DFT results

Task: estimate the DFT-HSE06 result for a regular O atom (as a self-trapping site) near the interface of amorphous Al2O3 on amorphous InGa3Zn2O8 (1.9 Å into the amorphous Al2O3 from interface 2, at a site bonded to 2 Al) (remark: one site in one model; the glass itself may hold the carrier; this method missed its lab check).
Answer: +2/+1 CTL referenced to the VBM of amorphous InGa3Zn2O8 0.76 eV, trap level (+2/+1) below E_C of a-InGa3Zn2O8 2.10 eV, +2/+1 CTL referenced to the VBM of amorphous Al2O3 0.42 eV, trap level (+2/+1) below E_C of a-Al2O3 5.02 eV, +1/0 CTL referenced to the VBM of amorphous InGa3Zn2O8 0.86 eV and trap level (+1/0) below E_C of a-InGa3Zn2O8 2.00 eV

Q: What does HISS give for near-interfacial O_i defect in an a-HfO2/a-InGa3Zn2O8 stack (on the a-HfO2 side, 0.7 Å from interface 1, bonds: 2 O at charge +2, 2 Hf and 2 Zn at charge -2) (remark: one site in one model; not converged with the cell's size; the same calculation in HSE06 missed its lab check)?
A: The +2/+1 CTL referenced to the VBM of amorphous InGa3Zn2O8 is 1.65 eV.